Calculations on In₂Al₃As₅ [C2] (-1% biaxial strain parallel to (001)) with PBE+D3(BJ) yield an effective mass of electrons of 0.06 m_0.
Calculations on K₄SrSe₂I₂ [P4/mmm] with PBEsol yield an effective mass of electrons of 0.34 m_0.
Calculations on Li₂NbVF₆ [R3] (+1.12% [0001]/[11-20] shear strain) with PBEsol (remark: doubtful) yield an effective mass of electrons of 2.47 m_0.
With LDA, we obtain for BaSrTi2O6 [P4/mmm] (+1.5% biaxial strain in the (001) plane) an effective mass of electrons of 0.54 m_0.
Calculations on Mg₃SSeTe [P3m1] (P = 2 GPa) with PBE yield an effective mass of electrons of 0.22 m_0.
Calculations on LiHTa₂O₆ [R3] with PBEsol (remark: doubtful) yield an effective mass of electrons of 1.39 m_0.
Calculations on Mg₃Cd₂Zn₃S₈ [Cmm2] (same cell size and shape as Mg₃Cd₂Zn₃Se₈) with PBEsol yield an effective mass of electrons of 0.17 m_0.
Calculations on HfZrO₄ [P4/mmm] (P = 8 GPa) with PBE yield an effective mass of electrons of 0.84 m_0.
With LAK, we obtain for YPb₂BiO₆ [Fm-3m] an effective mass of electrons of 0.35 m_0.
Calculations on In2GaAlN4 [Cm] (+1.5% uniaxial strain along [100], other dimensions held) with PBEsol yield an effective mass of electrons of 0.08 m_0.
Calculations on Mo4SSe7 [Pm] (-2.4% uniaxial strain along [100]) with rVV10 (remark: doubtful) yield an effective mass of electrons of 0.48 m_0.
With PBEsol, we obtain for cubic ScF₃ (remark: doubtful) an effective mass of electrons of 1.55 m_0.
With r²SCAN, we obtain for Ca₂ZrTiO₆ [Pmm2] (remark: doubtful) an effective mass of electrons of 1.10 m_0.
Calculations on In₂GaAl₂P₅ [R3m] with PBEsol yield an effective mass of electrons of 0.13 m_0.
Calculations on a free-standing 2D crystal of Zr₂Se₃S (both in-plane lattice constants changed by +3%) with LDA (VWN) yield an effective mass of electrons of 0.44 m_0.
With PBE, we obtain for Ag₂GaAlO₄ [P-3m1] an effective mass of electrons of 0.36 m_0.
With r²SCAN, we obtain for Sc₂InAlO₆ [R3] an effective mass of electrons of 0.51 m_0.
Calculations on MgZn3Cl8 [Immm] with r²SCAN yield an effective mass of electrons of 0.39 m_0.
With PBEsol, we obtain for YAlSc8Ga2N12 [C2/m] (remark: doubtful: the gap is so narrow that the bands may be inverted) an effective mass of electrons of 0.22 m_0.
With PBEsol, we obtain for cubic Cs₃Sb (ε_[110] = -2.4%, uniaxial) an effective mass of electrons of 0.20 m_0.
With PBE, we obtain for Sc₃In₂N₅ [C2/m] (remark: doubtful: the differences between the cells may be largely numerical noise or rounding) an effective mass of electrons of 0.53 m_0.
With PBEsol, we obtain for MgGa₂GeN₄ [Pmm2] an effective mass of electrons of 0.18 m_0.
With r²SCAN, we obtain for chalcopyrite LiInTe2 [I-42d] an effective mass of electrons of 0.25 m_0.
With PBE, we obtain for KLiTa₂O₆ [Pmm2] (ε_[010] = -1.6%, uniaxial) an effective mass of electrons of 0.48 m_0.
Calculations on Al₄PAs₃ [Pmm2] with LDA yield an effective mass of electrons of 0.30 m_0.
Calculations on Sr₂TiSnO₆ [Pmm2] (P = 5 GPa) with LDA (remark: doubtful) yield an effective mass of electrons of 0.83 m_0.
With WC, we obtain for CaAl2HfO6 [Imm2] (+2.4% uniaxial strain along [100]) an effective mass of electrons of 1.07 m_0.
Calculations on WMoTe₄ [P-3m1] (-0.8% biaxial strain parallel to (0001)) with GLLB-SC yield an effective mass of electrons of 0.48 m_0.
Calculations on Cd₇S₄Se₃ [R3m] with optB88-vdW yield an effective mass of electrons of 0.08 m_0.
With optB88-vdW, we obtain for Bi₄Ti₃O₁₂ [C2/m] (P = 4 GPa) an effective mass of electrons of 0.40 m_0.
Calculations on TiBr₄ [C2/c] (+2.4% biaxial strain parallel to (001)) with PBE+D3(BJ) yield an effective mass of electrons of 3.55 m_0.
With LDA+U, we obtain for PbBi₂TiO₆ [R3] (+1% biaxial strain parallel to (0001)) (remark: doubtful) an effective mass of electrons of 0.79 m_0.